Computed values

Within vdW-DF3-opt2, a (10-10)-oriented surface of Tl2ZrF6 in P-3m1 (5.3 Å thick film) (remark: doubtful: it includes the strain energy of another functional's geometry) is found to have an E_surf of 0.23 J/m².